gaseous BMe2(SiMe3), name: dimethyl(trimethylsilyl)borane by ωB97M-V//ωB97X-D3(BJ) => B 2p share of the orbital emptied by vertical ionization 28 %, Si 3p share of the orbital emptied by vertical ionization 26 %, C 2p share of the orbital emptied by vertical ionization 24 %, H 1s share of the orbital emptied by vertical ionization 13 %, root-mean-square radius of the orbital emptied by vertical ionization 2.0 Å